Simulation summary

Q: What does r2SCAN+rVV10 give for hexagonal AuCeSb (space group P6_3/mmc)?
A: The magnetic moment is 0.5 μB per atom.

Q: What does r2SCAN give for cubic InNi4Zr (space group F-43m)?
A: The magnetic moment is 0.0 μB per atom.

Task: estimate the r2SCAN result for orthorhombic TmNdS3 (space group Cmcm) (remark: 4f moments left out).
Answer: magnetic moment 0.0 μB per atom

Task: estimate the r2SCAN+rVV10 result for hexagonal Ni12Th5Ac2 (space group P6/mmm).
Answer: magnetic moment 0.0 μB per atom

Task: estimate the r2SCAN result for monoclinic Mo3TaS6 (space group Pm).
Answer: magnetic moment 0.0 μB per atom

Q: What does r2SCAN give for orthorhombic PdNiGe2 (space group Pmn2_1)?
A: The magnetic moment is 0.0 μB per atom.

Task: estimate the r2SCAN result for hexagonal ZnPdRa (space group P-6m2).
Answer: magnetic moment 0.0 μB per atom

Q: What does r2SCAN give for tetragonal Hg3Cu2Ni2Ti4 (space group I4/mmm) (remark: the magnetic order is undecided)?
A: The magnetic moment is 0.0 μB per atom.

Q: What does r2SCAN+rVV10 give for cubic AgPdBa2 (space group Fm-3m)?
A: The magnetic moment is 0.0 μB per atom.

Task: estimate the r2SCAN result for rhombohedral MgNaCl3 (space group R-3).
Answer: magnetic moment 0.0 μB per atom

Task: estimate the r2SCAN result for monoclinic Ni7Mo2Li (space group C2/m).
Answer: magnetic moment 0.0 μB per atom

Q: What does r2SCAN give for NaNi2Ga (space group Fm-3m)?
A: The magnetic moment is 0.1 μB per atom.

Task: estimate the r2SCAN result for rhombohedral Ca2NBr (calcium nitride bromide) (space group R-3m).
Answer: magnetic moment 0.0 μB per atom

Q: What does PBE give for tetragonal ZrSrSb (space group I4/mmm)?
A: The magnetic moment is 0.0 μB per atom.

Task: estimate the PBEsol result for orthorhombic Os2RuRe2 (space group Ama2).
Answer: magnetic moment 0.0 μB per atom

Task: estimate the r2SCAN result for tetragonal Ni2PrSb2 (space group P4/nmm) (remark: 4f moments left out).
Answer: magnetic moment 0.0 μB per atom

Q: What does r2SCAN give for tetragonal AcSrH5 (space group I4_1md)?
A: The magnetic moment is 0.0 μB per atom.

Task: estimate the r2SCAN+rVV10 result for TaReO6 (space group C2/m).
Answer: magnetic moment 0.0 μB per atom

Q: What does HSE06 give for rhombohedral Th2O2NF (space group R3m)?
A: The magnetic moment is 0.0 μB per atom.

Task: estimate the r2SCAN result for trigonal Pt2Er3 (space group P-3m1) (remark: 4f moments left out).
Answer: magnetic moment 0.0 μB per atom

Q: What does r2SCAN give for hexagonal Sn3Ir6Ge2B2 (space group P-62m)?
A: The magnetic moment is 0.0 μB per atom.

Task: estimate the r2SCAN+rVV10 result for rhombohedral In2AgI3 (space group R-3).
Answer: magnetic moment 0.0 μB per atom

Q: What does LDA give for orthorhombic Au3Pd2Sm (space group Imm2) (remark: 4f moments left out)?
A: The magnetic moment is 0.0 μB per atom.

Task: estimate the r2SCAN+U result for NaMoSbO6 (space group Ima2).
Answer: magnetic moment 0.0 μB per atom